1. RhNi2Cu2Al5 (P4mm), +1% biaxial strain in the (001) plane: r2SCAN meta-GGA strain perpendicular to the (001) plane -1.227 %
2. Nb4VRh5 (P4/mmm, no. 123), biaxial ε∥ = +1.5%, (001) plane: r2SCAN meta-GGA strain perpendicular to the (001) plane -1.347 %
3. LiCd2InSe4 (I-42m, no. 121), biaxial ε∥ = -3%, (001) plane: HSE06 hybrid DFT strain perpendicular to the (001) plane 3.725 %
4. Sc3TiPd4 (I4/mmm, no. 139), biaxial ε∥ = +1%, (001) plane: r2SCAN meta-GGA strain perpendicular to the (001) plane -1.204 %
5. NaHg2GaS4 (I-42m, no. 121), biaxial ε∥ = +0.75%, (001) plane: HSE06 hybrid DFT strain perpendicular to the (001) plane -1.311 %
6. BaCuPS4 (I-4, no. 82), biaxial ε∥ = +4.5%, (001) plane: HSE06 hybrid DFT strain perpendicular to the (001) plane -8.123 %
7. Co3Al2 (P4/mmm), +1.5% biaxial strain in the (001) plane: GGA-PBEsol strain perpendicular to the (001) plane -1.904 %
8. MgIn2SiN4 (I-42m, no. 121), biaxial ε∥ = +0.8%, (001) plane: HSE06 hybrid DFT strain perpendicular to the (001) plane -1.079 %
9. CuAuSn (I4/mmm), +3% biaxial strain in the (001) plane: r2SCAN meta-GGA strain perpendicular to the (001) plane -3.200 %
10. Hf2Ir2Co2GaAl (P-4m2), -0.8% biaxial strain in the (001) plane: GGA-PBEsol strain perpendicular to the (001) plane 1.051 %
11. Co2Pt2PdNi (P4mm, no. 99), biaxial ε∥ = +0.75%, (001) plane: GGA-PBEsol strain perpendicular to the (001) plane -0.865 %
12. Na2UF8 (I4/mmm, no. 139), biaxial ε∥ = +3.6%, (001) plane: HSE06 hybrid DFT strain perpendicular to the (001) plane -1.409 %
13. Fe5CoPd2Ni2 (P4/mmm, no. 123), biaxial ε∥ = +1%, (001) plane: GGA-PBEsol strain perpendicular to the (001) plane -1.397 %
14. tetragonal calcium titanium trioxide perovskite, biaxial ε∥ = -1.5%, (001) plane: r2SCAN meta-GGA strain perpendicular to the (001) plane 0.991 %
15. neptunium (P4/nmm, no. 129), biaxial ε∥ = +3%, (001) plane: r2SCAN meta-GGA strain perpendicular to the (001) plane -2.996 %
16. TaW4Cr4 (I4/mmm), -2% biaxial strain in the (001) plane: r2SCAN meta-GGA strain perpendicular to the (001) plane 1.596 %
17. Fe6GaGe (P4/mmm, no. 123), biaxial ε∥ = +1.5%, (001) plane: GGA-PBEsol strain perpendicular to the (001) plane -2.167 %
18. Sr3AsClBr2 (P4/mmm, no. 123), biaxial ε∥ = -0.5%, (001) plane: HSE06 hybrid DFT strain perpendicular to the (001) plane 0.129 %
19. Ag4Al3 (I4mm, no. 107), biaxial ε∥ = -1.2%, (001) plane: r2SCAN meta-GGA strain perpendicular to the (001) plane 1.370 %
20. AgCu2GaTe4 (I-42m, no. 121), biaxial ε∥ = -1%, (001) plane: r2SCAN meta-GGA strain perpendicular to the (001) plane 1.623 %
21. Hf3NbO8 (P-4m2), -1.5% biaxial strain in the (001) plane: r2SCAN meta-GGA strain perpendicular to the (001) plane 0.785 %
22. TiRh4Al5 (P4/mmm, no. 123), biaxial ε∥ = -0.75%, (001) plane: r2SCAN meta-GGA strain perpendicular to the (001) plane 0.929 %
23. MgPt4PdSb (P4/mmm, no. 123), biaxial ε∥ = -1.5%, (001) plane: r2SCAN meta-GGA strain perpendicular to the (001) plane 1.880 %
24. indium mononitride (P42/mnm, no. 136), biaxial ε∥ = -1%, (001) plane: HSE06 hybrid DFT strain perpendicular to the (001) plane 0.842 %